First-principles data

Within SevenNet-0 (machine-learned potential), TaMoSe4 in C2/m (remark: doubtful: it includes the strain energy of another functional's geometry) is found to have a formation energy per atom of -0.76 eV/atom.
ordered Hf0.5Ti0.5S2 in Pc, monoclinic was studied in DFT (r2SCAN), where its formation energy per atom equals -1.53 eV/atom.
AuTl2 in I4/mcm, tetragonal was studied in DFT (PBE), where its formation energy per atom equals -0.04 eV/atom.
SnGeSi8C10 in Pm was studied in vdW-DF-cx (remark: doubtful: it includes the strain energy of another functional's geometry), where its formation energy per atom equals -0.06 eV/atom.
ordered Ge0.75Sn0.25 in Pmn2_1, orthorhombic was studied in DFT (r2SCAN), where its formation energy per atom equals 0.05 eV/atom.
Ga3P2Sb in Imm2 was studied in DFT (PBE), where its formation energy per atom equals -0.29 eV/atom.
Within optB86b-vdW, Na6Mn2C2AsPO14 in Pm (remark: doubtful: it includes the strain energy of another functional's geometry) is found to have a formation energy per atom of -1.91 eV/atom.
Al3GaAs2N2 in Fmm2, orthorhombic was studied in PET-OMat-S (machine-learned potential), where its formation energy per atom equals -0.49 eV/atom.